Calculated properties

Task: estimate the transition-state theory on rev-vdW-DF2//r²SCAN+rVV10 result for the reaction [C6H6N]* + GaMe3 → Me* + [C6H6N]GaMe2 (GaMe3 = trimethylgallium) at a full inhibitor layer of aniline (bound by aniline + OH* → C6H6N* + H2O; 4.2 per nm²), less one molecule per cell, on amorphous HfO2 with 6.7 OH/nm² (at a gas pressure of 10 Pa, in a 1.19 nm² simulation cell) (remark: not checked against measurements; from a constrained structure, not a true saddle; one patch of a glass that a learned potential made; the products lie above the transition state; with estimated vibrations).
Answer: log10 of the net rate per site in s⁻¹, ignoring competing reactions (150 °C) -11.8, log10 of the net rate per site in s⁻¹, ignoring competing reactions (250 °C) -10.2 and log10 of the net rate per site in s⁻¹, ignoring competing reactions (350 °C) -9.1

Q: What does transition-state theory on rev-vdW-DF2//r²SCAN+rVV10 give for the reaction ZrCl4 → ZrCl3* + Cl* at a full inhibitor layer of butanethiol (bound by BuSH → C4H9S* + ½ H2; 6.1 per nm²) on bare W(110) surface (at a gas pressure of 10 Pa, in a 1.48 nm² simulation cell) (remark: not checked against measurements; from a constrained structure, not a true saddle; the final products' energy is unknown; the top may be a constrained point on the way into the layer; with estimated vibrations)?
A: The log10 of the net rate per site in s⁻¹, ignoring competing reactions (150 °C) is -45.6, the log10 of the net rate per site in s⁻¹, ignoring competing reactions (250 °C) is -36.9 and the log10 of the net rate per site in s⁻¹, ignoring competing reactions (350 °C) is -31.0.

Q: What does transition-state theory on optB88-vdW//r²SCAN+rVV10 give for the reaction Ru(chd)(CO)2* + H2 → Ru(chd)(CO)2(H2) (which leaves the surface) on TiN(111), with a full layer of O in the places of the next N, and H on one O in three, carrying the product of Ru(chd)(CO)3 → Ru(chd)(CO)2* + CO (0.93 nm² cell, gas at 10 Pa) (remark: not checked against measurements)?
A: The log10 of the net rate per site in s⁻¹, ignoring competing reactions (150 °C) is -1.7, the log10 of the net rate per site in s⁻¹, ignoring competing reactions (250 °C) is -0.5, the log10 of the net rate per site in s⁻¹, ignoring competing reactions (350 °C) is 0.2 and the log10 of the net rate per site in s⁻¹, ignoring competing reactions (450 °C) is 0.7.

Q: What does transition-state theory on r²SCAN+rVV10 give for the reaction TiI4 → TiI3* + I* at a full inhibitor layer of butanethiol (bound by BuSH → C4H9S* + ½ H2; 6.1 per nm²), less one molecule per cell, on bare Cu(111) (1.48 nm² cell, gas at 10 Pa) (remark: not checked against measurements; an inhibitor lifts off the surface, over an unknown barrier; from a constrained structure, not a true saddle; includes a rearrangement of the surface; other bonds change too; the inhibitors move aside, over an unknown barrier; the product can fall back, so it assumes a further step that takes 1 s; the top may be a constrained point on the way into the layer; with estimated vibrations)?
A: The log10 of the net rate per site in s⁻¹, ignoring competing reactions (250 °C) is -9.1, the log10 of the net rate per site in s⁻¹, ignoring competing reactions (400 °C) is -10.0 and the log10 of the net rate per site in s⁻¹, ignoring competing reactions (550 °C) is -10.5.